When Ag2CuPSe4 in I-4 is calculated with rev-vdW-DF2 (remark: doubtful: it includes the strain energy of another functional's geometry), the formation enthalpy is -0.1 eV per atom. We ran DFT-PBEsol on ordered Sn0.4Ge0.6 in R3m (remark: without LO-TO splitting) and found that its highest Γ-point phonon frequency is 260 1/cm. When Rb2SCl6 in Fm-3m is calculated with r²SCAN+D4, the theoretical band gap is 2.3 eV. We ran WC on Hf2RuCu in Fm-3m (-1.6% axial strain in the [110] direction) and found that its density of states N(E) averaged over approximately EF ± 0.2 eV is 0.744 states/eV per atom and its average Fermi velocity is 3.706 10⁵ m/s.